DFT results

Compound, Symmetry, Functional, Remark, ΔE_mix vs. P4/nmm BaHAt and P4/nmm BaHCl [meV per atom]
Ba4H4AtCl3, No. 107, WC, doubtful: it includes the strain energy of another functional's geometry, 43.17